Calculated properties

DD-PBE0 on HSE06 geometries run on bixbyite In2O3 (Ia-3, no. 206), N–N defect pair (N_O–N_O), charge +1, spin 1/2, about C2 symmetry, nucleus: N with 1 N at 1.40 Å and 3 In at 2.22 to 2.30 Å, part of the defect and with the most spin, mean of 2 alike finished: isotropic ¹⁴N hyperfine coupling a = 17.3 MHz, axial ¹⁴N hyperfine coupling b (A∥ = a + 2b) = 22.8 MHz, quadrupole coupling eQVzz/h of ¹⁴N = -3.96 MHz, net spin on the atom (in its Voronoi cell) = 0.440 electrons
r2SCAN on HSE06 geometries run on c-BN, B-site vacancy, charge -1, spin 1, about Cs symmetry, nucleus: N with 3 B at 1.49 to 1.51 Å, 2.76 Å from the atom with the most spin (remark: in a test radical the isotropic part was over 25% off the all-electron value) finished: isotropic ¹⁴N hyperfine coupling a = 18.2 MHz, axial ¹⁴N hyperfine coupling b (A∥ = a + 2b) = 8.33 MHz
PBEsol on HSE06 geometries run on beta-Si3N4 (P6_3/m, no. 176), Si-site vacancy, charge -3, spin 1/2, about Cs symmetry, nucleus: N with 2 Si at 1.65 to 1.66 Å, with the most spin finished: isotropic ¹⁴N hyperfine coupling a = 17.4 MHz, axial ¹⁴N hyperfine coupling b (A∥ = a + 2b) = 29.6 MHz, quadrupole coupling eQVzz/h of ¹⁴N = 3.94 MHz, net spin on the atom (in its Voronoi cell) = 0.607 electrons
r2SCAN on HSE06 geometries run on GaN, Ge–vacancy defect pair (Ge_Ga–V_Ga), charge -1, spin 1/2, about Cs symmetry, nucleus: N with 4 Ga at 1.94 to 1.98 Å, 2.97 Å from the atom with the most spin, mean of 2 alike (remark: in a test radical the isotropic part was over 25% off the all-electron value) finished: isotropic ¹⁴N hyperfine coupling a = 4.97 MHz, axial ¹⁴N hyperfine coupling b (A∥ = a + 2b) = 2.19 MHz
DD-PBE0 on HSE06 geometries run on orthorhombic Si2N2O (Cmc2_1, no. 36), N–vacancy defect pair (N_O–V_O), charge +2, spin 1/2, about Cs symmetry, nucleus: N with 3 Si at 1.70 to 1.73 Å, 2.78 Å from the atom with the most spin, mean of 2 alike finished: isotropic ¹⁴N hyperfine coupling a = 1.72 MHz, axial ¹⁴N hyperfine coupling b (A∥ = a + 2b) = 1.78 MHz, quadrupole coupling eQVzz/h of ¹⁴N = -2.07 MHz, net spin on the atom (in its Voronoi cell) = 0.027 electrons
DD-PBE0 on HSE06 geometries run on α-quartz SiO2 (P3_221, no. 154), N–N defect pair (N_O–N_O), charge -1, spin 1/2, about C1 symmetry, nucleus: N with 2 Si at 1.67 Å, part of the defect and with the most spin (remark: HSE06, which gave the structure, may spread the hole too far) finished: isotropic ¹⁴N hyperfine coupling a = 21.9 MHz, axial ¹⁴N hyperfine coupling b (A∥ = a + 2b) = 31.8 MHz, quadrupole coupling eQVzz/h of ¹⁴N = 4.36 MHz, net spin on the atom (in its Voronoi cell) = 0.664 electrons
DD-PBE0 on HSE06 geometries run on AlN, C in an interstitial position, charge +3, spin 1/2, about C3v symmetry, nucleus: N with 4 Al at 1.83 to 1.91 Å, 3.41 Å from the atom with the most spin, mean of 3 alike (remark: this charge is never the stable one; a lower, rearranged state exists) finished: isotropic ¹⁴N hyperfine coupling a = 2.03 MHz, axial ¹⁴N hyperfine coupling b (A∥ = a + 2b) = 0.41 MHz, quadrupole coupling eQVzz/h of ¹⁴N = 0.15 MHz, net spin on the atom (in its Voronoi cell) = 0.006 electrons
HSE run on monoclinic HfO2 (P21/c), N on O's site, charge +2, spin 1/2, on the O site with 3 Hf at a mean 2.08 Å, about C1 symmetry, nucleus: N with 1 O at 1.39 Å and 2 Hf at 2.14 to 2.24 Å, part of the defect and with the most spin finished: isotropic ¹⁴N hyperfine coupling a = 33.9 MHz, axial ¹⁴N hyperfine coupling b (A∥ = a + 2b) = 40.4 MHz, quadrupole coupling eQVzz/h of ¹⁴N = -7.11 MHz, field-gradient asymmetry η = 0.52, net spin on the atom (in its Voronoi cell) = 0.784 electrons, net s spin on the atom (in its PAW sphere) = 0.022 electrons
PBEsol on HSE06 geometries run on monoclinic ZnGaInO4 (P2/m, no. 10), Li–N defect pair (Li_Zn–N_O), Ga and Zn ordered in rows, charge +3, spin 1/2, on the O site with 2 Ga and 2 Zn at a mean 1.99 Å, about C1 symmetry, nucleus: N with 2 O at 1.32 to 1.38 Å and 1 Li at 1.86 Å, part of the defect and with the most spin finished: isotropic ¹⁴N hyperfine coupling a = 22.3 MHz, axial ¹⁴N hyperfine coupling b (A∥ = a + 2b) = 34.3 MHz, quadrupole coupling eQVzz/h of ¹⁴N = 5.11 MHz, net spin on the atom (in its Voronoi cell) = 0.553 electrons
PBEsol on HSE06 geometries run on cubic Y2O3 (Ia-3), N on O's site, charge +3, spin 1, about C1 symmetry, nucleus: N with 1 O at 1.26 Å and 3 Y at 2.45 to 2.72 Å, part of the defect and with the most spin (remark: this charge is never the stable one) finished: isotropic ¹⁴N hyperfine coupling a = 13.0 MHz, axial ¹⁴N hyperfine coupling b (A∥ = a + 2b) = -16.0 MHz, quadrupole coupling eQVzz/h of ¹⁴N = 2.23 MHz, net spin on the atom (in its Voronoi cell) = 1.192 electrons
HSE run on MgO, substitutional N impurity at the O site, charge +1, spin 1, about D3d symmetry, nucleus: N with 6 Mg at 2.22 Å, part of the defect and with the most spin finished: isotropic ¹⁴N hyperfine coupling a = 9.46 MHz, axial ¹⁴N hyperfine coupling b (A∥ = a + 2b) = -18.8 MHz, quadrupole coupling eQVzz/h of ¹⁴N = -7.28 MHz, field-gradient asymmetry η = 0.00, net spin on the atom (in its Voronoi cell) = 1.524 electrons, net s spin on the atom (in its PAW sphere) = 0.028 electrons
PBEsol on HSE06 geometries run on zircon (ZrSiO4), substitutional N impurity at the O site, charge 0, spin 1/2, about Cs symmetry, nucleus: N with 1 Si at 1.71 Å and 2 Zr at 2.19 to 2.28 Å, part of the defect and with the most spin finished: isotropic ¹⁴N hyperfine coupling a = 16.4 MHz, axial ¹⁴N hyperfine coupling b (A∥ = a + 2b) = 34.6 MHz, quadrupole coupling eQVzz/h of ¹⁴N = 5.54 MHz, net spin on the atom (in its Voronoi cell) = 0.784 electrons
PBEsol on HSE06 geometries run on β-Ga2O3 (C2/m, no. 12), N–N defect pair (N_O–N_O), charge -1, spin 1/2, on the O site with 3 Ga at a mean 1.87 Å and the O site with 3 Ga at a mean 1.87 Å, about C2h symmetry, nucleus: N with 3 Ga at 1.85 to 1.90 Å, part of the defect and with the most spin, mean of 2 alike (remark: this charge is never the stable one) finished: isotropic ¹⁴N hyperfine coupling a = 41.8 MHz, axial ¹⁴N hyperfine coupling b (A∥ = a + 2b) = 22.3 MHz, quadrupole coupling eQVzz/h of ¹⁴N = 0.55 MHz, net spin on the atom (in its Voronoi cell) = 0.457 electrons
DD-PBE0 on HSE06 geometries run on wurtzite ZnO (P63mc), N on O's site next to N on O's site, charge -1, spin 1/2, about Cs symmetry, nucleus: N with 4 Zn at 1.93 to 1.96 Å, part of the defect and with the most spin, mean of 2 alike finished: isotropic ¹⁴N hyperfine coupling a = 18.5 MHz, axial ¹⁴N hyperfine coupling b (A∥ = a + 2b) = 19.3 MHz, quadrupole coupling eQVzz/h of ¹⁴N = 3.16 MHz, net spin on the atom (in its Voronoi cell) = 0.394 electrons
r2SCAN on HSE06 geometries run on anatase TiO2 (I41/amd), N on O's site, charge 0, spin 1/2, about C2v symmetry, nucleus: N with 3 Ti at 1.98 to 2.07 Å, part of the defect and with the most spin (remark: this charge is never the stable one; in a test radical the isotropic part was over 25% off the all-electron value) finished: isotropic ¹⁴N hyperfine coupling a = 42.0 MHz, axial ¹⁴N hyperfine coupling b (A∥ = a + 2b) = 35.5 MHz